Computed values

formula & space group & system & method & remark & result \\
\hline
Ta3Co5B2 (001) & P4/mbm & outermost layer Ta3B2, subsurface 5 Co and, on the other side, outermost layer 5 Co, subsurface Ta3B2 & r²SCAN & - & average surface energy 3.48 J/m²; mean tensile surface stress averaged over in-plane directions 4.0 N/m \\
orthorhombic TbVO3 (100) & - & outermost layer 2 O, subsurface Tb & r2SCAN+U & 4f levels left out & mean tensile surface stress (τ_11 + τ_22)/2 0.2 N/m \\
MgMo3S4 (100) & P-1 & outermost layer Mg, subsurface S & r²SCAN & - & mean tensile surface stress (τ_11 + τ_22)/2 -1.7 N/m \\
Ti2FePtSb2 & I-42d & point defect C_Sb & r2SCAN with HSE06 band edges & further charges may be stable & number of unpaired electrons per defect of charge +2 1; number of unpaired electrons per defect of charge +1 2; number of unpaired electrons per defect of charge -1 0.00 \\
YAlSe3 & Ama2 & - & r2SCAN+rVV10 & - & area-normalized exfoliation energy 10.2 meV Å⁻²; energy per atom required to isolate a layer from the bulk 27 meV atom⁻¹; exfoliation energy from a more stable stacking 14.4 meV Å⁻²; monolayer ionization energy 6.67 eV; electron affinity of an isolated layer 4.35 eV \\
La3CoO6 (110) & Cmc21 & outermost layer O, subsurface La, O and Co, from the bulk band edges & r2SCAN+U & - & electron affinity 2.54 eV \\
Tl2CO3 (201) & C2/m & outermost layer Tl, subsurface O, from the bulk band edges & HSE06 & - & electron affinity 2.31 eV \\
CaBiCuSe3 (001) & P21/m & outermost layer Se, subsurface BiSe & r2SCAN+rVV10 & - & outward shift δz of outer Se atoms with respect to mid-slab 0.00 Å \\